| Formula | Space group | Case | Method | Remark | Energy of formation [eV] |
|---|---|---|---|---|---|
| Cu$_7$Au$_5$ | C2/m | neutral Au vacancy (next to 5 Au and 7 Cu), 36-atom cell, Cu-rich | r2SCAN+D3(BJ)-ATM+SOC | doubtful: it includes the strain energy of another functional's geometry | 1.14 |